Calculated properties

r2SCAN+rVV10 gives CsV$_2$S$_3$ (space group Cmcm) a max. atomic-sphere spin moment m$_s$ of 1.00 μB and an energy by which the best altermagnetic configuration is favored over the best non-altermagnetic one of -33 meV per magnetic atom. r2SCAN+U gives Ba3Nb2O9Pu (space group P-3m1) a max. atomic-sphere spin moment m$_s$ of 4.24 μB. r2SCAN meta-GGA predicts that Co2Ga2Sn (space group P-3m1) has a max. atomic-sphere spin moment m$_s$ of 0.64 μB. r2SCAN+rVV10 predicts that HgNp2Br6 (space group P-31m) has a max. atomic-sphere spin moment m$_s$ of 3.74 μB. r2SCAN+U gives NiSnO$_3$ (space group R3c) a max. atomic-sphere spin moment m$_s$ of 1.68 μB, an avg. spin splitting (VBM − 1 eV to VBM) of 0.028 eV, a mean spin-splitting energy over the first 1 eV of the unoccupied bands of 0.00 eV and an energy by which the best altermagnetic configuration is favored over the best non-altermagnetic one of 5.3 meV per magnetic atom. r2SCAN meta-GGA predicts that WMn$_5$ (space group F$\bar{4}$3m) has a max. atomic-sphere spin moment m$_s$ of 3.64 μB. r2SCAN meta-GGA gives Fe$_6$Zn$_2$CN (space group C2/m) a max. atomic-sphere spin moment m$_s$ of 2.42 μB and an energy by which the best altermagnetic configuration is favored over the best non-altermagnetic one of -109 meV per magnetic atom. r2SCAN meta-GGA predicts that Ti$_6$FeNi (space group I4/mmm) has a max. atomic-sphere spin moment m$_s$ of 1.21 μB. r2SCAN+rVV10 gives CrPSe$_2$S$_2$ (space group C2/m) a max. atomic-sphere spin moment m$_s$ of 2.77 μB. r2SCAN+U predicts that Ca$_2$MgMn$_2$O$_8$·2H$_2$O (space group P$\bar{1}$) has a max. atomic-sphere spin moment m$_s$ of 1.54 μB. r2SCAN+U gives LiCrPO$_4$ (space group P2$_1$/m) a max. atomic-sphere spin moment m$_s$ of 3.11 μB and an energy by which the best altermagnetic configuration is favored over the best non-altermagnetic one of -0.9 meV per magnetic atom. r2SCAN+rVV10 gives K2CeAcSe4 (space group P2/m) a max. atomic-sphere spin moment m$_s$ of 1.02 μB. r2SCAN meta-GGA gives La$_2$Co$_2$Ge (space group C2/c) a max. atomic-sphere spin moment m$_s$ of 1.28 μB, an avg. spin splitting (VBM − 1 eV to VBM) of 0.073 eV, a mean spin-splitting energy over the first 1 eV of the unoccupied bands of 0.10 eV, a largest transport spin polarization of 16 % and an energy by which the best altermagnetic configuration is favored over the best non-altermagnetic one of 0.5 meV per magnetic atom. r2SCAN meta-GGA gives EuBi$_2$O$_4$I (space group P4/mmm) a max. atomic-sphere spin moment m$_s$ of 6.01 μB. r2SCAN meta-GGA predicts that La$_2$VIr$_3$P$_4$ (space group P$\bar{4}$m2) has a max. atomic-sphere spin moment m$_s$ of 1.86 μB. r2SCAN+U gives LaBiZnFeO$_6$ (space group Pc) a max. atomic-sphere spin moment m$_s$ of 3.77 μB and an energy by which the best altermagnetic configuration is favored over the best non-altermagnetic one of -75 meV per magnetic atom.